crystal & space group & case & method & remark & a$_{iso}$(²⁷Al) [MHz] & b(²⁷Al) = (A$_{∥}$ − A$_{iso}$)/2 [MHz] \\
\hline
alpha-Al2O3 & R-3c & vacancy of O next to interstitial H, charge 0, spin 1/2, about C1 symmetry, nucleus: Al with 1 H at 1.81 Å and 5 O at 1.85 to 2.04 Å, 3.6 Å from the atom with the most spin & DD-PBE0 on HSE06 geometries & this charge is never the stable one; the isotropic part lacks core polarization & 44.6 & 3.33 \\